Calculated properties

wurtzite AlN (P63mc), Mo on Al's site, charge +3 by PBEsol (remark: from a small supercell, whose images affect the defect strongly) → on-site force constant of Mo (softest direction) 36.8 eV/Å², on-site force constant of Mo (intermediate direction) 45.2 eV/Å², on-site force constant of Mo (stiffest direction) 45.2 eV/Å²
C (Fd-3m, cubic), Mo_C, charge state +1, 1 unpaired electron by PBEsol (remark: rough, as its electronic state depends on the k-points; sensitive to a small gap between the defect's levels) → on-site force constant of Mo (softest direction) 32.3 eV/Å², on-site force constant of Mo (intermediate direction) 44.1 eV/Å², on-site force constant of Mo (stiffest direction) 44.7 eV/Å²